Simulation summary

Calculations on Ag2ZnSiS2TeSe (space group P1) with LDA yield a calculated energy band gap of 0.4 eV.